DFT results

formula; space group; system; theory; remark; ordinary Hall coefficient for B ∥ a and ωcτ ≪ 1 at 295 K (RH < 0 for electrons) [×10⁻¹⁰ m³/C]; ordinary Hall coefficient R0 in the low-field limit (T = 295 K, H ∥ c, negative for electrons) [×10⁻¹⁰ m³/C]; directionally averaged low-field Hall coefficient R0 at T = 295 K [×10⁻¹⁰ m³/C]
Pt₅Ca; P6/mmm; cell and coordinates from the r²SCAN meta-GGA; HSE06 + Boltzmann transport with a constant mean free path; "the same calculation in r2SCAN missed its lab check; the mean Hall coefficient's sign depends on the scattering that is assumed"; -2.50; -0.685; -1.89
CuLuAs₂; P4/nmm; cell and coordinates from the r²SCAN meta-GGA; LAK + Boltzmann transport with a constant mean free path; "the same calculation in r2SCAN missed its lab check; the mean Hall coefficient's sign depends on the scattering that is assumed; so anisotropic that a polycrystal's value can lie far from the mean"; -1.03; 2.27; 0.067